crystal & case & method & remark & result \\
\hline
bare Cu(111) & Br atom (in Br3Si; bonded to Si, and to Cu of the surface; one of 2 alike) of reacted SiBr4 (split into Br3Si (on Cu) and Br (on Cu)), coverage 1.14 per nm² & PBEsol ΔSCF on r2SCAN+rVV10 geometries & its lab check passed, but had no case like this; other products may be lower & E$_B$(Br 3d5/2) (E$_F$ = 0, calibrated to one experimental line) 69.04 eV \\
hydroxylated m-HfO$_2$($\bar{1}$11) slab with 2.3 singly coordinated and 2.3 bridge-bonded OH groups per nm² of surface & Br atom (in Br3Hf; bonded to Hf) of reacted HfBr4 (split into Br3Hf (on Hf and O) and Br (on Hf)), coverage 0.76 per nm² & PBEsol ΔSCF on r2SCAN+rVV10 geometries & its lab check passed, but had no case like this; other products may be lower & Br 3d5/2 core-electron binding energy (CEBE) from the adsorbate-free substrate's vacuum level on a scale anchored to one measured line 74.04 eV \\